First-principles data

## BaPbSe$_2$(100) surface (Fd-3m)
DFT-r2SCAN results
surface formation energy: 0.25 J m⁻²

## BFe(110) surface (I4$_1$/amd)
DFT-r2SCAN results
surface formation energy: 2.21 J m⁻²

## AcI$_3$(10-10) surface (P-6), another cut
r²SCAN+rVV10 results
surface formation energy: 0.16 J m⁻²

## AgBi$_2$O$_{10}$TaTe$_2$(110) surface (P-1)
DFT-r2SCAN results
surface formation energy: 0.40 J m⁻²

## BiNbO4 (Pnna), (100) surface
DFT-r2SCAN results
surface formation energy: 0.80 J m⁻²

## Ge$_2$P$_4$Si(101) surface (I-42m)
DFT-r2SCAN results
remark: perhaps lowered by a distortion
surface formation energy: 0.78 J m⁻²

## Ac$_3$B$_6$C$_3$Ni$_4$Rh$_2$(118) surface (I4/mmm), no spin
DFT-PBEsol results
surface formation energy: 1.56 J m⁻²

## Zr4ON3 (Cmmm), (201) surface
DFT-r2SCAN results
surface formation energy: 1.53 J m⁻²

## PdRe$_3$Ti$_3$W$_3$(100) surface (P4/mmm)
DFT-r2SCAN results
surface formation energy: 3.14 J m⁻²

## AlAs$_2$Ca$_3$NaSe$_2$(001) surface (C2/c)
r²SCAN+rVV10 results
surface formation energy: 0.54 J m⁻²

## Al$_3$La$_2$O$_9$Sr(10-10) surface (P-3m1)
DFT-r2SCAN results
surface formation energy: 1.42 J m⁻²

## CNb$_3$Si$_3$W$_2$(11-22) surface (P6$_3$/mcm)
DFT-r2SCAN results
surface formation energy: 2.34 J m⁻²

## Be$_4$Cu$_3$Pt(100) surface (Im-3m)
DFT-r2SCAN results
surface formation energy: 2.00 J m⁻²

## MgNdSi$_2$(110) surface (I4$_1$/amd)
DFT-r2SCAN results
surface formation energy: 1.05 J m⁻²

## double perovskite Ca$_3$O$_6$W(11-2) surface
DFT-r2SCAN results
surface formation energy: 1.20 J m⁻²

## Mg$_3$N$_7$Zr$_4$(001) surface (I4/mmm)
DFT-r2SCAN results
surface formation energy: 1.03 J m⁻²

## Ti5Ru8Sn3 (Pm-3m), (110) surface
r²SCAN+rVV10 results
remark: may be polar
surface formation energy: 2.69 J m⁻²

## GdHg$_{10}$LiS$_8$Se$_4$(011) surface (P1)
r²SCAN+rVV10 results
surface formation energy: 0.37 J m⁻²

## SnTe$_3$(11-26) surface (R-3m)
DFT-r2SCAN results
surface formation energy: 0.08 J m⁻²

## Cl$_{24}$Li$_6$NaPb$_8$(01-2) surface (P-1)
DFT-r2SCAN results
remark: perhaps lowered by a distortion
surface formation energy: 0.19 J m⁻²

## Al$_9$Mn$_3$Y$_2$(201) surface (Cmcm)
DFT-r2SCAN results
surface formation energy: 1.55 J m⁻²

## GeNiPt(111) surface (P4/nmm), no spin
DFT-r2SCAN results
surface formation energy: 1.29 J m⁻²

## MoSeTe(10-13) surface (P6$_3$mc)
r²SCAN+rVV10 results
remark: may be polar
surface formation energy: 0.98 J m⁻²

## MgGeSb2 (I-42d), (116) surface
r²SCAN+rVV10 results
surface formation energy: 0.62 J m⁻²